Computed values

(101)-oriented α-cristobalite SiO2 with a single-silanol surface concentration of 4.9 × 10¹⁴ cm⁻², surface O atom (bonded to H and Si, and to Ga of the adsorbate; level with the adsorbate-free surface's top heavy atom) beside the adsorbed product of the step O-Ga(NMe2)2* + H → O-Ga(NMe2)* + HNMe2 (earlier: Ga(NMe2)3 monomer binds at O-H and loses NMe2 as HNMe2), surface concentration Γ = 0.61 nm⁻²; HSE06 ΔSCF on r2SCAN+rVV10 geometries (remark: its lab check passed, but had no case like this; the product may have lower forms); O 1s binding energy (referenced to the vacuum level of the adsorbate-free surface, calibrated to one measured line): 539.37 eV; XPS chemical shift of O 1s from the substrate component: 1.41 eV